Computed values

With HISS, we obtain for near-interface V_O, amorphous HfO2 on 1L WSe2 (4-coordinate site (bonded to Hf) in a-HfO2, 3.5 Å away from interface 2, electron chemical potential at the single-layer WSe2 VBM, O2 molecules as reservoir) (remark: one site in one model; not checked against measurements) a formation energy (charge 0) of 6.33 eV.